crystal; space group; system; experimental value; method; remark; result
ordered In0.4Ga0.4Al0.2P(010) surface; No. 8; thickness t = 7.9 Å; -; DFT (r2SCAN); -; electron affinity 4.0 eV
zinc-blende InP; F-43m; (110) surface, 4.2 Å film; bulk InP (zincblende, F-43m): band gap 1.42 eV (direct); HSE06@PBE; -; calculated smallest direct gap 2.470 eV
3C-SiC(110) surface; No. 216; 12.4-Å-thick slab passivated with hydrogen; -; MACE-MPA-0 (machine-learned potential); -; surface energy relative to the bulk and H2 molecules -0.393 J/m²
CuPt-ordered In0.5Al0.5P; No. 160; neutral interstitial H atom (H_i), pure-element reservoirs, 28-atom supercell; -; PET-OMat-S (machine-learned potential); -; defect formation energy 1.1 eV
lithium copper oxide LiCuO; No. 12; neutral O monovacancy (V_O) (next to 3 Cu and 1 Li), 24 atoms per supercell; -; hybrid DFT (HSE06); -; "calculated widest gap near the Fermi level 2.504 eV; calculated gap between filled and empty levels 2.504 eV"
bcc Fe(111) surface; -; thickness t = 10.6 Å; -; DFT-PBEsol; -; net moment 2.3 μB/atom
titanium platinum silicide TiPtSi2; No. 31; -; -; RPBE+SOC; -; calculated band gap 0.0 eV
α-TiNBr; -; isolated sheet, 1L; -; DFT (LDA); -; ionization energy 6.5 eV
ordered PbTe0.25Se0.75; No. 221; -; -; DFT-PBE; -; calculated gap between filled and empty levels 0.117 eV
cubic BaSnO3; Pm-3m; -; -; PW91; -; calculated gap between filled and empty levels 0.046 eV
ordered W0.5Mo0.5Se1.5Te0.5; No. 10; isolated sheet, 1L; -; HSE06@PBE; -; calculated band gap 1.9 eV
NaLuO2; I41/amd; -; -; vdW-DF-C09; -; calculated smallest direct gap 3.870 eV
lautite (CuAsS); -; neutral antisite Cu on the S sublattice (Cu_S), 24 atoms per supercell; -; DFT-PBEsol; -; "mean outward shift of the defect site's first shell of neighbours 0.140 Å; largest shift of a host atom 0.317 Å"
zirconium tin selenide ZrSn3Se8; No. 164; isolated sheet, 2 monolayers; -; PBE+D3(BJ); -; cleavage energy 0.4 J/m2
AlB2-type TiB2; -; neutral B monovacancy (V_B), supercell of 24 atoms, under titanium-rich conditions; -; DFT-PBEsol; -; defect formation energy 2.0 eV
ordered Hf0.25Zr0.25Ti0.5N; No. 47; W substituting for Zr (W_Zr), 1 in every 4 substituted; -; DFT-PBEsol; -; "lattice constant a 3.093 Å; lattice constant b 4.360 Å; lattice constant c 6.195 Å; mean distance from the doped site to its 6 nearest neighbours 2.172 Å; change in volume per atom -1.372 %"
strontium calcium fluoride SrCa2F6; -; (110)-oriented film, thickness ≈ 10 Å, indexed as {111} in the underlying cubic cell, Br substituted for the outermost F; -; DFT-PBE; -; "mean distance to the nearest neighbour 2.518 Å; height between the outermost atoms 10.13 Å; distance from a replaced site to the nearest atom of the rest of the film 2.864 Å"
NiPtTe4; C2/m; -; -; PBE+D3(BJ); -; volume 23 Å³/atom
ordered In0.375Ga0.625P0.75As0.125Sb0.125; No. 8; -; -; AM05; -; energy of formation -0.3 eV/atom
scandium zinc aluminum oxide ScZnAlO4; No. 160; (11-20) surface plane, thickness t = 6.4 Å; -; DFT-PBEsol; -; ionization energy 6.1 eV
CsB3C5; Amm2; neutral C-on-B antisite (next to 2 B and 1 C), 36-atom cell; -; DFT-PBEsol; doubtful; density of states within about 0.4 eV of the Fermi level 0.144 states/eV per atom
vanadium fluoride VF4; No. 14; isolated sheet, 1L; -; PBE+D3(BJ); -; ionization energy 7.6 eV
ordered In0.5AlGa0.5O3; No. 146; -; -; DFT (r2SCAN); -; volume 10 Å³/atom
cobalt zinc silicide Co3ZnSi5; No. 156; (11-20) surface plane, thickness t = 7.6 Å; -; SevenNet-0 (machine-learned potential); -; surface energy 1.1 J/m2
BaSrF4; R-3m; (11-20) surface, 6.4 Å film; -; HSE06@PBE; -; calculated band gap 7.2 eV
alpha-Pt2Si; -; neutral interstitial H atom (H_i), 24 atoms per supercell; -; DFT-PBEsol; -; largest shift of a host atom 0.061 Å
ReHfS2Se2; No. 187; Br substituting for S (Br_S), 1 in every 8 substituted; -; DFT (LDA); -; density of states within about 0.4 eV of the Fermi level 0.535 states/eV per atom
Ga2NP; No. 156; -; -; DFT-PBE; -; density of states within about 0.2 eV of the Fermi level 0.078 states/eV per atom
HfZrCN; R3m; (11-20) surface, 4.9 Å film; -; DFT-PBEsol; -; density of states within about 0.2 eV of the Fermi level 0.432 states/eV per atom
lanthanum tantalum oxide LaTaO4; No. 15; neutral La monovacancy (V_La), pure-element reservoirs, 24-atom supercell; -; DFT-PBEsol; -; defect formation energy 14.3 eV
ordered GaTe0.5Se0.25S0.25; -; isolated sheet; -; PBE0@PBE; -; calculated band gap 3.0 eV
YNbO4; P2/c; (010) surface, 10.8 Å film; -; DFT (r2SCAN); -; ionization energy 7.3 eV